Computed values

r2SCAN+rVV10 gives P substituting for Si at the coincidence interface of Si-terminated CoSi2(111) with two sheets of graphene (most stable site, one solute atom per 1.10 nm², matched at 3:7 surface cells, rotated by 10.9°, graphene strained by 0.1% and 0.1%) (remark: an idealized interface, with no sites tried inside the graphene) a shortest P-Co distance from the solute of 2.21 Å, a shortest P-Si distance from the solute of 2.61 Å, an atoms-in-molecules (AIM) charge of the P solute atom of -0.36 e and a Voronoi volume of the P solute of 18.7 Å³. r2SCAN predicts that P substituting for Co at the coincidence interface of B20 CoSi(001) with Ti-terminated TiN(111) (most stable site, one solute atom per 1.15 nm², matched at 6:15 surface cells, rotated by 0°, TiN strained by 1.5% and -2.4%) (remark: an idealized interface, with no sites tried inside the TiN; the host has moments that may be an artifact; the interface was relaxed in a higher electronic state) has a shortest P-Co distance from the solute of 2.21 Å, a shortest P-Ti distance from the solute of 2.36 Å, a shortest P-Si distance from the solute of 2.42 Å, an atoms-in-molecules (AIM) charge of the P solute atom of -1.03 e and a Voronoi volume of the P solute of 12.8 Å³. r2SCAN predicts that P substituting for Si at the Σ3 (112)[1-10] symmetric tilt grain boundary in fluorite CoSi2 (most stable site, one solute atom per 1.04 nm²) has a shortest P-Co distance from the solute of 2.16 Å, a shortest P-Si distance from the solute of 2.56 Å, an atoms-in-molecules (AIM) charge of the P solute atom of -0.47 e and a Voronoi volume of the P solute of 13.2 Å³. r2SCAN predicts that substitution of Si by P at the coincidence interface formed by the Si-terminated (111) surface of CoSi2 and the (0001) surface of Ti (lowest-energy site, 1 solute per 0.86 nm², 7:12 coincidence of surface cells, 10.9° rotation, Ti strained -2.2% and -2.2%) (remark: an idealized interface, with no sites tried inside the Ti; the partner has distorted; the host has moments that may be an artifact; the interface was relaxed in a higher electronic state) has a shortest P-Co distance from the solute of 2.19 Å, a shortest P-Ti distance from the solute of 2.51 Å, a shortest P-Si distance from the solute of 2.66 Å, an atoms-in-molecules (AIM) charge of the P solute atom of -1.00 e and a Voronoi volume of the P solute of 12.8 Å³.